Computed values

When an adlayer of C2H5 on Al-terminated NiAl(100) (1.0 nm² cell) is calculated with RPBE//rev-vdW-DF2 (remark: not checked against measurements), the ΔEf per adsorbate at 8.0 nm^-2 vs. CH4(g) and H2(g), mean is 1.82 eV and the ΔEf per adsorbate at 9.0 nm^-2 vs. CH4(g) and H2(g), mean is 2.05 eV.